Simulation summary

Task: estimate the r²SCAN result for EuCuF6 (space group R-3).
Answer: energy above the convex hull 60 meV/atom, cohesive energy E<sub>c</sub> 4.19 eV per atom and mass density 4.88 g cm⁻³

Q: What does r²SCAN give for orthorhombic Zr<sub>2</sub>SrF<sub>11</sub> (space group Ibam)?
A: The Zr 4d orbital occupancy per atom is 1.4, the centroid of the occupied Zr 4d PDOS (E<sub>F</sub> = 0) is -2.70 eV, the F 2p orbital occupancy per atom is 5.5 and the centroid of the occupied F 2p PDOS (E<sub>F</sub> = 0) is -1.44 eV.

Task: estimate the r²SCAN result for orthorhombic CrLi<sub>3</sub>H<sub>2</sub>O<sub>2</sub> (space group Cmmm).
Answer: average volume per atom 8.0 Å3/atom

Q: What does r²SCAN give for MoCr2Ge (space group P42/mmc)?
A: The reflectivity at 450 nm is 53 %, the reflectivity at 550 nm is 55 %, the reflectivity at 633 nm is 56 % and the reflectivity at 650 nm is 56 %.